First-principles data

Ga3AlP3N (Pmm2) by DFT (r2SCAN) -> mass density 4.072 g/cm3, average nearest-neighbor distance 2.166 angstrom, lattice parameter a 3.655 angstrom, length of lattice vector b 7.428 angstrom, c-axis lattice parameter 5.152 angstrom, average distance from N to its 4 nearest neighbors 2.029 angstrom
Rb3GaP2O8 (C2/m) by DFT (r2SCAN) -> mass density 4.316 g/cm3, average nearest-neighbor distance 1.859 angstrom, lattice parameter a 9.248 angstrom, length of lattice vector b 5.297 angstrom, c-axis lattice parameter 8.107 angstrom, cell angle beta (conventional cell) 90.18 °
Cd3HgSe4 (P-43m) by DFT (r2SCAN) -> mass density 6.089 g/cm3, average nearest-neighbor distance 2.661 angstrom, lattice parameter a 6.152 angstrom, average distance from Cd to its 4 nearest neighbors 2.658 angstrom, average distance from Hg to its 4 nearest neighbors 2.682 angstrom
ordered CdSe0.6Te0.4 (Immm) by DFT (r2SCAN) -> mass density 6.987 g/cm3, average nearest-neighbor distance 2.852 angstrom, lattice parameter a 4.116 angstrom, length of lattice vector b 5.864 angstrom, c-axis lattice parameter 20.76 angstrom, Cd-site bond length averaged over the 6 nearest neighbours 2.930 angstrom
BaSrBiSbO6 (Cm) by hybrid DFT (HSE06) -> mass density 7.133 g/cm3, average nearest-neighbor distance 2.146 angstrom, lattice parameter a 10.28 angstrom, length of lattice vector b 5.976 angstrom, c-axis lattice parameter 6.023 angstrom, cell angle beta (conventional cell) 124.9 °
Sc2HfN3 (Immm) by DFT (r2SCAN) -> mass density 7.532 g/cm3, average nearest-neighbor distance 2.238 angstrom, lattice parameter a 3.186 angstrom, length of lattice vector b 4.493 angstrom, c-axis lattice parameter 9.561 angstrom, Hf-site bond length averaged over the 6 nearest neighbours 2.235 angstrom
RhCu3Ag (Cm) by DFT (r2SCAN) -> mass density 10.13 g/cm3, average nearest-neighbor distance 2.555 angstrom, lattice parameter a 8.176 angstrom, length of lattice vector b 3.818 angstrom, c-axis lattice parameter 5.787 angstrom, cell angle beta (conventional cell) 133.2 °
NiCuIn4 (P4/mmm) by DFT (r2SCAN) -> mass density 8.020 g/cm3, average nearest-neighbor distance 2.678 angstrom, lattice parameter a 4.389 angstrom, c-axis lattice parameter 6.249 angstrom, Cu-site bond length averaged over the 8 nearest neighbours 2.718 angstrom
titanium orthosilicate (F-43m), -1.5% biaxial strain parallel to (001) by DFT (r2SCAN) -> mass density 1.903 g/cm3, average nearest-neighbor distance 1.645 angstrom, minimum first-shell coordination distance d_min of Ti 1.796 angstrom, maximum first-shell Ti–neighbour separation r_max 1.796 angstrom, perpendicular strain ε⊥ along the (001) normal 2.226 %
GeSe2 (P63mc) by r2SCAN+rVV10 -> mass density 5.577 g/cm3, average nearest-neighbor distance 2.557 angstrom, lattice parameter a 3.597 angstrom, c-axis lattice parameter 12.25 angstrom, Ge-site bond length averaged over the 6 nearest neighbours 2.558 angstrom; vs experiment: GeSe2 (orthorhombic): density 4.345 g/cm³
Ba3NiO4 (I4/mmm) by DFT (r2SCAN) -> mass density 6.422 g/cm3, average nearest-neighbor distance 2.209 angstrom, lattice parameter a 6.228 angstrom, c-axis lattice parameter 7.128 angstrom, Ni-site bond length averaged over the 4 nearest neighbours 1.893 angstrom
RbCdIrBr5Cl (P1) by hybrid DFT (HSE06) -> mass density 4.425 g/cm3, average nearest-neighbor distance 2.565 angstrom, lattice parameter a 6.812 angstrom, length of lattice vector b 6.829 angstrom, c-axis lattice parameter 7.624 angstrom, average distance from Cl to its 2 nearest neighbors 2.519 angstrom
Mg2STe (R3m) by hybrid DFT (HSE06) -> mass density 3.105 g/cm3, average nearest-neighbor distance 2.561 angstrom, lattice parameter a 4.272 angstrom, c-axis lattice parameter 42.29 angstrom, Mg-site bond length averaged over the 4 nearest neighbours 2.632 angstrom
In7As2Sb5 (R3m) by DFT (r2SCAN) -> mass density 5.566 g/cm3, average nearest-neighbor distance 2.753 angstrom, lattice parameter a 4.551 angstrom, c-axis lattice parameter 77.94 angstrom, In-site bond length averaged over the 4 nearest neighbours 2.787 angstrom
NaCuF2 (P63/mmc) by DFT (r2SCAN) -> mass density 4.529 g/cm3, average nearest-neighbor distance 2.243 angstrom, lattice parameter a 3.089 angstrom, c-axis lattice parameter 11.05 angstrom, Cu-site bond length averaged over the 6 nearest neighbours 2.283 angstrom
V4CuRe3As4 (I4mm) by DFT (r2SCAN) -> mass density 10.84 g/cm3, average nearest-neighbor distance 2.527 angstrom, lattice parameter a 5.236 angstrom, c-axis lattice parameter 12.57 angstrom, average distance from Cu to its 9 nearest neighbors 2.633 angstrom, average distance from Re to its 9 nearest neighbors 2.654 angstrom
BaSrCaFeSe6 (F-43m) by DFT (r2SCAN) -> mass density 4.805 g/cm3, average nearest-neighbor distance 2.694 angstrom, lattice parameter a 10.32 angstrom, average distance from the Se site to its first coordination shell 2.413 angstrom
SnCuGe (F-43m) by DFT (r2SCAN) -> mass density 7.223 g/cm3, average nearest-neighbor distance 2.670 angstrom, lattice parameter a 6.166 angstrom, Cu-site bond length averaged over the 8 nearest neighbours 2.670 angstrom
SrMg2Rh (R3m) by DFT (r2SCAN) -> mass density 3.825 g/cm3, average nearest-neighbor distance 2.818 angstrom, lattice parameter a 4.606 angstrom, c-axis lattice parameter 16.95 angstrom, Rh-site bond length averaged over the 7 nearest neighbours 2.786 angstrom
Ba2ZnF6 (P-3m1) by DFT (r2SCAN) -> mass density 5.778 g/cm3, average nearest-neighbor distance 2.189 angstrom, lattice parameter a 5.788 angstrom, c-axis lattice parameter 4.498 angstrom, Zn-site bond length averaged over the 6 nearest neighbours 2.026 angstrom
NbSi4GeC4 (Cm) by DFT (r2SCAN) -> mass density 4.280 g/cm3, average nearest-neighbor distance 1.938 angstrom, lattice parameter a 17.25 angstrom, length of lattice vector b 3.119 angstrom, c-axis lattice parameter 4.859 angstrom, cell angle beta (conventional cell) 104.7 °
Ta2NbGa2 (P4/mbm) by DFT (PBEsol) -> mass density 12.13 g/cm3, average nearest-neighbor distance 2.552 angstrom, lattice parameter a 6.840 angstrom, c-axis lattice parameter 3.478 angstrom, Ga-site bond length averaged over the 9 nearest neighbours 2.654 angstrom
PdPt3Ag2S6 (C2/m) by hybrid DFT (HSE06) -> mass density 7.993 g/cm3, average nearest-neighbor distance 2.411 angstrom, lattice parameter a 12.20 angstrom, length of lattice vector b 7.041 angstrom, c-axis lattice parameter 5.328 angstrom, cell angle beta (conventional cell) 92.74 °
sulfuric acid (C2/c) by r2SCAN+D3(BJ) -> mass density 2.205 g/cm3, average nearest-neighbor distance 1.181 angstrom, cell angle beta (conventional cell) 111.8 °, maximum first-shell O–neighbour separation r_max 1.430 angstrom